First-principles data

crystal & system & method & remark & core-level Mg 2p3/2 binding-energy shift (relative to the substrate's own line) [eV] \\
\hline
clean MgO(100) slab & surface Mg atom (bonded to 5 O, and to Cl of the adsorbate; 0.1 Å above the adsorbate-free surface's top heavy atom; one of 3 alike) beside intact adsorbed SiHCl3, coverage 0.71 per nm² & PBEsol ΔSCF on r2SCAN+rVV10 geometries & its lab check passed, but had no case like this; a bond of the surface opens & 0.73 \\